Relaxed structures from a DFT study of N on O's site near the interface of amorphous HfO2 on amorphous InGaZn4O7

They can include metastable forms and reference structures, such as a clean host or a free molecule. Learned potentials proposed many of the starting structures, and made any amorphous part.

A periodic cell (Ga22Hf80In22NO313Zn88, charge +3), relaxed in HSE06:
526
Lattice="11 11 0 -11 11 0 0 0 26.5684" pbc="T T T"
O 4.362 8.603 0.185
O 3.09 17.65 0.417
O -0.033 18.014 0.532
O 2.973 6.457 0.605
O 0.072 7.185 0.614
O -1.253 20.493 0.817
In 1.596 2.57 0.888
O -4.415 8.914 0.856
O 6.751 8.977 0.949
In 1.476 13.558 0.855
O -1.332 9.515 0.958
Zn 0.102 10.85 1.052
Zn -3.655 18.138 1.122
Zn 0.092 21.879 1.074
Zn -3.644 7.115 1.163
O -9.027 10.092 1.22
O -4.824 16.609 1.325
O 1.273 4.503 1.444
O -4.816 5.554 1.368
Zn -8.095 8.413 1.365
Zn 2.812 8.354 1.44
O 1.82 9.975 1.405
Zn 5.937 12.781 1.446
Zn -5.058 12.91 1.44
O 1.485 15.564 1.382
In -3.112 10.481 1.601
In 7.985 10.489 1.586
O -5.633 11.014 1.597
O 5.153 10.985 1.579
Zn 4.414 17.061 1.915
Zn 4.407 6.042 1.969
O -0.134 12.649 2.013
O -0.09 1.604 2.067
Zn -7.525 11.171 2.135
Zn -0.81 7.941 2.244
Zn 3.274 11.059 2.153
Zn -0.813 18.866 2.171
O -3.188 12.437 2.3
O 7.871 12.418 2.277
O -8.315 12.896 2.511
O 2.621 12.88 2.463
Zn -5.46 9.147 2.621
Zn 5.513 9.142 2.57
O 5.419 14.218 2.591
O -2.094 4.122 2.711
Zn -4.073 4.362 2.741
O -6.83 7.854 2.748
O -5.589 14.289 2.651
O -2.1 15.142 2.695
Zn -4.078 15.433 2.717
Ga -1.67 2.368 2.796
O -2.56 7.26 2.808
Ga -1.714 13.374 2.776
O -2.554 18.259 2.776
O 4.188 7.815 2.882
Zn 1.462 5.183 3.206
Zn 1.466 16.199 3.172
O 3.463 16.454 3.548
O 3.441 5.438 3.613
O -3.929 9.929 3.595
O 7.045 9.965 3.584
O 0.122 17.532 3.628
O 0.112 6.504 3.684
Zn 0.98 12.87 3.726
In 3.741 14.228 3.711
Zn 1.01 1.862 3.753
In -7.245 14.268 3.798
O -0.712 20.202 3.876
O -0.716 9.167 3.965
O -6.983 10.55 3.972
O 3.963 10.58 4.006
In -1.956 5.709 4.149
In -1.959 16.722 4.137
O 1.729 3.551 4.44
Zn 5.756 11.243 4.392
Zn -5.195 11.268 4.384
O 1.724 14.579 4.38
O -1.027 1.885 4.532
Zn -2.738 8.702 4.513
Zn 8.228 8.719 4.468
O -1.035 12.882 4.502
O 2.191 19.369 4.536
O -3.899 4.872 4.645
Ga 3.613 7.053 4.62
O 2.185 8.355 4.614
O -3.897 15.896 4.647
Ga 3.565 18.012 4.634
Zn 10.149 10.954 4.734
Ga 0.411 7.933 4.816
Zn -0.835 10.95 4.751
Ga 0.403 18.977 4.757
O 4.995 13.093 5.041
O -9.698 11.309 5.1
O 1.282 11.325 5.098
O -5.977 13.076 5.051
Ga -8.24 10.034 5.155
Ga 2.732 10.037 5.186
Zn -4.616 14.369 5.5
Zn 6.361 14.364 5.512
O -5.927 7.426 5.591
O -2.719 7.181 5.699
O 5.062 7.398 5.694
O -2.698 18.209 5.664
Zn 1.048 4.689 5.935
O -0.949 4.959 5.878
Zn 1.056 15.696 5.888
O -0.938 15.974 5.85
Zn -1.429 3.067 6.127
Zn -4.486 6.157 6.073
O -2.103 10.392 6.109
O 8.897 10.396 6.101
Zn -1.425 14.074 6.098
Zn -4.475 17.153 6.105
O 2.428 17.106 6.205
O 2.388 6.087 6.282
O -4.982 10.858 6.366
O 6.012 10.86 6.375
O 0.083 7.909 6.61
O 0.102 18.939 6.557
Ga 1.189 1.345 6.667
Zn -5.623 8.982 6.719
Ga 1.19 12.349 6.665
O -3.219 13.416 6.734
O 7.77 13.415 6.743
Zn 5.353 8.992 6.759
Zn -6.318 12.316 6.786
Zn 4.671 12.31 6.774
O 0.479 2.994 6.948
O -7.696 9.485 6.863
O 3.303 9.517 6.894
Ga -3.306 11.506 6.938
Ga 7.689 11.503 6.943
O 0.485 14.006 6.9
O -5.654 15.498 6.894
O 5.367 15.541 6.892
In -1.537 17.576 7.321
In -1.533 6.547 7.351
Zn -0.806 9.553 7.381
O -8.142 12.108 7.402
O 2.853 12.133 7.417
Zn -0.801 20.57 7.367
Zn 3.704 5.296 7.516
Zn 3.703 16.29 7.497
Zn 1.994 18.675 7.539
Zn 1.988 7.644 7.585
O 0.093 0.312 7.724
O 0.097 11.3 7.708
O -3.347 5.499 8.006
O -3.384 16.539 7.965
O -4.655 8.321 8.324
O 6.335 8.347 8.357
In -4.436 14.666 8.432
In 6.585 14.656 8.425
Ga -8.323 10.451 8.465
Ga 2.664 10.458 8.483
O -5.771 13.024 8.523
O 5.245 13.028 8.503
O -3.31 11.248 8.744
Zn 0.634 14.879 8.712
O -0.311 16.578 8.711
O -1.607 19.393 8.738
Zn 0.651 3.879 8.755
O -0.336 5.546 8.77
O -1.616 8.379 8.755
O 1.451 9.094 8.844
O 7.712 11.259 8.752
O 3.468 17.891 8.833
O 1.452 20.099 8.824
O 2.617 4.146 8.926
O 3.489 6.888 8.869
O 2.606 15.151 8.878
Zn -7.683 13.35 9.241
Zn 3.318 13.355 9.206
Zn -6.355 8.335 9.411
Ga 0.267 0.912 9.467
Zn 4.622 8.358 9.479
Ga 0.239 11.907 9.451
In -4.236 6.435 9.61
O -6.789 10.231 9.574
O 4.19 10.256 9.608
Zn -5.241 11.515 9.59
Zn 5.74 11.539 9.621
In -4.279 17.468 9.592
In -3.298 9.332 9.792
In 7.695 9.345 9.797
O -8.93 11.755 9.835
O 2.039 11.773 9.834
O -0.313 13.583 9.802
O -0.242 2.581 9.893
O -5.648 15.899 10.043
O 5.343 15.904 10.017
In -0.079 8.925 10.295
In -0.077 19.932 10.274
O -0.897 10.856 10.379
O 10.149 10.869 10.423
Zn -2.754 12.344 10.428
Zn 8.255 12.36 10.442
O -3.655 14.109 10.391
O 7.366 14.128 10.411
In 3.298 16.505 10.437
Ga -0.725 16.919 10.441
In 3.302 5.499 10.48
Ga -0.732 5.895 10.503
O -4.927 7.974 10.819
O -2.576 17.119 10.834
O -2.579 6.102 10.917
O 6.07 8 10.852
O 4.062 13.105 11.038
O 0.505 7.117 11.076
O -4.105 10.969 11.092
O 6.912 10.987 11.091
O -6.957 13.085 11.082
O 0.514 18.127 11.061
Zn -5.449 14.338 11.372
Zn 5.564 14.361 11.356
O -2.093 8.854 11.491
In -7.619 10.973 11.518
In 3.305 10.999 11.539
O -2.068 19.872 11.482
Zn -2.584 15.264 11.586
Zn -2.582 4.252 11.668
O -0.592 15.555 11.685
O -0.58 4.534 11.766
Zn -0.243 13.631 11.764
Zn -0.221 2.597 11.854
O -9.359 9.799 11.92
O 1.574 9.816 11.932
O 3.692 6.948 12.023
O 2.298 4.576 12.117
O 2.274 15.635 12.062
O 3.712 17.902 12.063
Zn 2.057 18.936 12.145
Zn 2.036 7.966 12.15
Zn -1.605 10.61 12.233
Zn 9.385 10.615 12.258
O -1.931 12.598 12.276
O 9.072 12.603 12.306
Zn 2.739 13.708 12.383
Ga -5.823 7.948 12.494
Zn -8.272 13.628 12.48
Zn -2.721 18.37 12.491
Zn -2.733 7.389 12.57
Ga 5.145 7.97 12.552
O -6.297 9.709 12.567
O 4.7 9.76 12.571
Zn -4.667 10.778 12.946
Zn 6.356 10.803 12.937
O 1.028 12.825 12.944
Zn 0.575 5.441 13.091
O 5.133 15.036 13.149
Zn 0.518 16.502 13.054
O 0.977 1.767 13.158
O -5.891 15.001 13.179
O 6.532 7.053 13.389
O -4.524 7.06 13.46
O -7.266 11.912 13.483
O 3.714 11.957 13.46
O -2.867 15.089 13.506
O -2.829 4.111 13.598
Zn -9.939 10.778 13.575
Zn 3.469 16.149 13.599
Zn 3.451 5.056 13.679
Zn 1.007 10.861 13.68
O 1.373 7.13 13.764
O -4.495 12.608 13.786
O 6.532 12.637 13.771
Ga -2.772 13.26 13.828
O -1.432 17.626 13.782
O 1.365 18.207 13.789
O -1.488 6.679 13.905
O -0.835 9.97 13.877
Ga 8.259 13.276 13.878
Zn -4.557 16.104 13.939
O -0.793 21.012 13.917
Zn -4.541 5.093 14.007
Zn -0.271 8.129 14.322
O -3.894 9.607 14.321
O 7.15 9.64 14.301
Zn -0.341 19.123 14.339
O 2.924 3.155 14.446
O 2.95 14.237 14.383
Zn 4.069 10.281 14.601
O -0.087 15.237 14.569
O -0.052 4.302 14.702
O 4.51 8.221 14.7
Zn -6.975 10.315 14.698
Hf -6.201 13.243 14.721
Hf 4.8 13.251 14.656
O -6.579 8.328 14.837
O 2.171 9.751 14.884
Hf 1.128 13.684 14.942
O -8.933 9.951 15.049
Hf 1.09 2.718 15.102
O -1.765 12.493 15.156
O 9.307 12.544 15.19
Hf -1.776 16.204 15.222
Hf -1.748 5.278 15.356
Hf 2.565 7.738 15.386
Hf -2.306 10.336 15.378
Hf 8.738 10.345 15.405
O 3.071 16.831 15.415
Hf 2.526 18.779 15.447
O 3.095 5.787 15.453
Hf 6.519 7.863 15.479
O -3.764 5.917 15.632
Hf -4.555 7.872 15.574
O 0.92 11.865 15.597
O -3.765 16.895 15.56
O 4.785 11.712 16.015
O -5.899 14.794 16.05
O 5.104 14.81 15.992
O -2.488 19.313 15.989
O 0.629 7.964 16.149
O -2.596 8.362 16.146
O -6.255 11.734 16.091
O -2.855 14.73 16.174
O 0.577 19.052 16.15
O 0.798 1.193 16.302
O -2.807 3.785 16.271
O -0.786 9.996 16.61
O -3.486 11.435 16.617
O 7.556 11.495 16.584
Hf 1.276 10.258 16.838
O 1.818 14.29 16.758
O -0.868 21.047 16.795
O 1.931 3.408 16.851
O 5.369 6.549 16.995
O 5.906 9.107 16.982
Hf -9.793 10.28 17
Hf 3.357 15.621 17.039
O -1.265 16.962 16.973
O -1.206 6.04 17.147
O -5.637 6.595 17.053
O -5.181 9.107 17.101
Hf 3.448 4.714 17.157
O 2.903 8.748 17.166
Hf -2.283 13.067 17.192
O -8.182 8.758 17.263
Hf 8.764 13.1 17.256
Hf -4.381 15.718 17.344
Hf -4.421 4.722 17.377
Hf -0.949 8.056 17.443
Hf -0.953 18.918 17.451
Hf 5.862 11.083 17.648
Hf -5.187 11.059 17.733
O -0.693 3.517 18.045
O -0.763 14.466 17.988
Hf 4.5 7.94 18.14
O 1.931 11.664 18.062
Hf -6.589 7.929 18.245
O -0.903 12 18.31
O -3.74 13.848 18.327
O 2.926 17.19 18.254
Hf 0.983 2.209 18.403
O 3.024 6.269 18.42
O 7.249 13.852 18.351
O 4.847 15.255 18.432
O -0.871 1.097 18.45
O -9.057 11.452 18.457
Hf 0.889 13.264 18.47
O -6.059 15.296 18.521
O 0.309 9.361 18.626
O -3.297 16.831 18.707
O 0.256 20.246 18.707
O -3.327 5.791 18.779
O 8.629 8.628 18.783
O 4.718 9.876 18.929
O -2.257 8.617 18.953
O 0.139 17.553 19.029
O -6.38 9.904 19.055
O -3.578 11.225 19.093
O 7.509 11.279 19.064
O 2.279 14.759 19.127
Hf -1.423 16.069 19.094
O 2.353 3.79 19.229
Hf -1.422 5.071 19.156
O 5.087 12.466 19.172
O -5.889 12.507 19.285
O 0.313 6.815 19.369
Hf 9.372 10.531 19.489
Hf -1.688 10.582 19.571
O 5.616 7.462 19.84
O -5.406 7.38 19.882
Hf 4.168 14.206 19.999
Hf 1.794 16.643 19.95
Hf 1.859 5.651 20.098
Hf -6.786 14.271 20.096
Hf 7.668 7.67 20.247
Hf -3.371 7.581 20.279
Hf -3.799 12.991 20.332
O -2.323 3.522 20.372
Hf 1.011 8.736 20.368
Hf 7.207 12.952 20.367
O -2.337 14.601 20.369
Hf 1.234 19.955 20.382
O 0.692 2.049 20.522
Hf 4.286 10.97 20.488
O 0.61 12.947 20.49
O 2.811 18.562 20.475
O 2.34 10.291 20.589
O -0.069 4.652 20.738
Hf -6.586 11.022 20.672
O -0.055 15.626 20.697
O 2.67 7.54 20.791
O -2.015 6.324 20.907
O -2.046 12.079 20.872
O -2.023 17.38 20.899
O -0.187 10.287 21.049
O 8.978 11.983 21.028
O 5.88 14.493 21.045
O 0.022 21.465 21.043
O 8.62 9.371 21.127
O 3.3 12.662 21.122
O -5.077 14.451 21.128
O 3.454 15.854 21.074
O -8.473 10.271 21.2
O 3.534 4.936 21.283
O -2.711 9.413 21.317
O -7.609 12.739 21.251
O 6.057 11.52 21.429
Hf -0.92 2.705 21.523
O -4.806 11.541 21.54
Hf -0.996 13.69 21.534
Hf -6.378 7.431 21.692
Hf 4.696 7.44 21.673
O 0.224 18.863 21.735
O -6.077 9.417 21.837
Hf 1.579 11.728 21.846
O 4.548 9.491 21.932
Hf -9.355 11.937 21.985
O -0.059 7.919 22.082
O -4.287 7.706 22.221
O 6.72 8.228 22.167
O 1.47 16.857 22.269
O 1.355 5.825 22.369
Hf -0.784 5.864 22.414
Hf -0.771 16.797 22.35
O 5.921 6.017 22.53
Hf -4.246 9.916 22.629
Hf 9.65 10.178 22.611
O 7.598 13.523 22.723
O -3.144 13.568 22.667
Hf -0.992 9.891 22.931
Hf 6.246 10.181 22.9
O 1.743 14.156 22.939
Hf 6.438 15.119 22.946
Hf -4.421 15.152 22.948
O 5.017 16.835 22.908
O -0.194 1.19 23.013
O 1.703 2.982 22.997
O 1.425 9.73 23.049
O -0.156 12.118 22.965
Hf 3.011 15.594 23.022
O -0.79 3.933 23.182
Hf 2.837 4.56 23.174
O -0.701 14.913 23.154
O -2.911 5.527 23.356
O 3.612 7.257 23.36
Hf 1.586 7.663 23.421
O -7.593 7.945 23.375
O -2.656 16.588 23.427
Hf 1.433 18.579 23.363
O -2.668 10.908 23.533
O 8.062 10.979 23.517
O 4.624 14.357 23.623
O -6.359 14.63 23.64
O 0.511 20.563 23.567
O 2.409 11.927 23.806
O -2.1 8.334 23.882
O -8.438 11.612 23.94
O -2.062 19.541 23.884
Hf 7.148 7.194 24.018
Hf -3.733 7.173 24.263
O 5.598 11.574 24.314
O -5.296 11.715 24.385
O -0.116 17.69 24.365
O 0.016 6.774 24.534
O -4.857 8.942 24.496
Hf 0.527 13.489 24.483
Hf 0.418 2.445 24.621
O 5.926 8.882 24.576
Hf -3.203 12.54 24.596
O 2.516 16.901 24.639
Hf 7.616 12.58 24.704
O 2.467 5.703 24.821
Zn -1.918 4.172 24.882
O -0.235 9.793 24.901
Hf 3.986 12.905 24.935
Hf -6.852 13.056 24.924
O -3.771 14.637 24.92
Zn -1.837 15.21 24.867
O 7.166 14.669 24.984
N 0.417 20.512 24.979
Hf 1.817 10.438 25.057
O -1.444 13.161 25.107
O -1.555 2.062 25.153
O 5.673 6.185 25.157
Hf -6.937 7.223 25.203
O 2.205 8.431 25.216
O 1.488 19.575 25.314
O -5.262 6.264 25.409
Hf 3.955 7.18 25.449
O 2.368 3.007 25.515
Hf -8.706 10.495 25.619
O 2.389 14.039 25.582
O -0.085 4.157 25.701
Hf -1.045 8.155 25.748
O 0.021 15.182 25.682
Hf -1.167 19.043 25.668
O 3.611 11.077 25.891
O -2.817 18.02 25.887
O -2.67 7.003 26.017
O -7.079 9.05 26.067
Hf -5.369 10.343 26.052
O 0.837 11.973 26.067
O 0.884 1.001 26.161
Hf 5.487 10.188 26.179
Zn -4.974 15.547 26.225
O -3.601 11.374 26.284
O 7.233 11.384 26.334
O -7.142 11.557 26.268
Zn 5.951 15.421 26.345
Hf 1.188 16.66 26.312
Hf 1.103 5.671 26.369
O 5.166 13.611 26.378
O -5.82 13.824 26.421
